DFT results

* am-InGaZnO<sub>4</sub>, O atom (neighbours Ga at 1.88 Å (which has 4 O), Zn at 1.99 Å (4 O), Zn at 2.11 Å (4 O), In at 2.26 Å (5 O); 1.75 Å from the defect) at an O vacancy (charge +2; the missing O was bonded to 1 In and 2 Zn; nearest metals In at 2.2 Å, Zn at 2.4 Å, Zn at 2.5 Å, Ga at 2.7 Å and Ga at 2.8 Å): r²SCAN (remark: such values missed their lab check; a learned potential made the glass) quadrupole coupling C_Q of ¹⁷O -2.59 MHz, field-gradient asymmetry η 0.48
* amorphous 2:1:2 indium-gallium-zinc oxide, O atom (bonded to 3 In; to 3 In and 1 Zn without the defect; 2.55 Å from the defect) at an O vacancy holding one H (charge -1; as H on metal; the missing O was bonded to 2 In and 2 Zn; nearest metals In at 2.2 Å, In at 2.2 Å, Zn at 2.5 Å, Zn at 2.9 Å and Zn at 3.0 Å): HSE06 on r²SCAN geometries (remark: such values missed their lab check; a learned potential made the glass; it may ionize in a larger cell; metals trap two of the electrons, and in HSE06 such forms are almost never as stable as charge +1; includes a lasting rearrangement of the glass) quadrupole coupling C_Q of ¹⁷O 4.20 MHz
* amorphous 2:1:1 indium-gallium-zinc oxide, O atom (bonded to 3 In; 3.98 Å from the defect) at an O vacancy holding one H (charge +1; as H on metal; the missing O was bonded to 1 In, 1 Ga and 1 Zn; nearest metals Ga at 1.7 Å, Zn at 2.1 Å, In at 2.1 Å, In at 3.6 Å and In at 3.8 Å): r²SCAN (remark: such values missed their lab check; a learned potential made the glass) quadrupole coupling C_Q of ¹⁷O 5.70 MHz, field-gradient asymmetry η 0.09
* amorphous In-Ga-Zn oxide (In:Ga:Zn = 2:2:1), O atom (bonded to 3 In and 1 Zn; 3.65 Å from the defect) at interstitial H (charge -1; as a hydroxyl; nearest metals Ga at 2.7 Å, Zn at 2.7 Å, In at 2.9 Å, In at 2.9 Å and In at 3.1 Å): LAK on r²SCAN geometries (remark: such values missed their lab check; a learned potential made the glass; metals trap two of the electrons, and in HSE06 such forms are almost never as stable as charge +1) quadrupole coupling C_Q of ¹⁷O 1.31 MHz
* amorphous 4:2:3 indium-gallium-zinc oxide, O atom (bonded to 1 Ga and 3 Zn; 2.72 Å from the defect) at an O vacancy holding one H (charge -1; as H on metal; the missing O was bonded to 2 In and 2 Zn; nearest metals In at 2.1 Å, Zn at 2.2 Å, Zn at 2.3 Å, In at 2.4 Å and In at 2.8 Å): LAK on r²SCAN geometries (remark: such values missed their lab check; a learned potential made the glass; it may ionize in a larger cell; metals trap two of the electrons, and in HSE06 such forms are almost never as stable as charge +1) quadrupole coupling C_Q of ¹⁷O -1.64 MHz
* amorphous In-Zn-O with In:Zn = 1:3, O atom (bonded to 4 Zn; 2.76 Å from the defect) at an O vacancy holding two H (charge 0; as two H on metals; the missing O was bonded to 1 In and 3 Zn; nearest metals Zn at 1.9 Å, Zn at 2.1 Å, Zn at 2.2 Å, In at 2.3 Å and Zn at 3.0 Å): LAK on r²SCAN geometries (remark: such values missed their lab check; a learned potential made the glass) quadrupole coupling C_Q of ¹⁷O -1.70 MHz
* amorphous In-Ga-Zn oxide (In:Ga:Zn = 3:1:1), O atom (bonded to 3 In and 1 Ga at 1.86 to 2.57 Å), defect-free, quenched sample 4: r²SCAN (remark: such values missed their lab check; a learned potential made the glass) quadrupole coupling C_Q of ¹⁷O 2.94 MHz, field-gradient asymmetry η 0.37
* am-In<sub>2</sub>O<sub>3</sub>, O atom (bonded to 3 In at 1.97 to 2.12 Å), no defects, quench #4: r²SCAN (remark: such values missed their lab check; a learned potential made the glass) quadrupole coupling C_Q of ¹⁷O 5.25 MHz, field-gradient asymmetry η 0.60
* amorphous In-Zn-O with In:Zn = 5:1, O atom (bonded to 3 In at 2.07 to 2.15 Å), no defects, quench #2: HSE06 on r²SCAN geometries (remark: such values missed their lab check; a learned potential made the glass) quadrupole coupling C_Q of ¹⁷O 2.06 MHz
* amorphous In-Ga-O with In:Ga = 3:1, O atom (bonded to 4 In at 2.15 to 2.24 Å), no defects, quench #4: HSE06 on r²SCAN geometries (remark: such values missed their lab check; a learned potential made the glass) quadrupole coupling C_Q of ¹⁷O 1.85 MHz
* amorphous Ga-Zn-O with Ga:Zn = 1:5, O atom (bonded to 1 Ga and 3 Zn; 3.15 Å from the defect) at interstitial H (charge +1; as a hydroxyl; nearest metals Ga at 2.3 Å, Zn at 2.6 Å, Ga at 2.7 Å, Zn at 2.9 Å and Zn at 3.1 Å): HSE06 on r²SCAN geometries (remark: such values missed their lab check; a learned potential made the glass) quadrupole coupling C_Q of ¹⁷O 2.35 MHz
* amorphous 10:1:1 indium-gallium-zinc oxide, O atom (bonded to 3 In at 2.08 to 2.11 Å), no defects, quench #4: r²SCAN (remark: such values missed their lab check; a learned potential made the glass) quadrupole coupling C_Q of ¹⁷O 4.84 MHz, field-gradient asymmetry η 0.30